Ba$_3$Mn$_2$WO$_9$ (space group P$\bar{3}$m1), platinum dopant on a manganese site, sublattice concentration 1/4
functional: TASK
net spin magnetisation per cell: 13 Bohr magnetons
largest local magnetic moment (spin contribution): 4.397 Bohr magnetons

V$_6$IrAl (space group Pm$\bar{3}$)
functional: rev-vdW-DF2
density of states N(E) averaged over approximately E$_F$ ± 0.4 eV: 0.975 states/eV per atom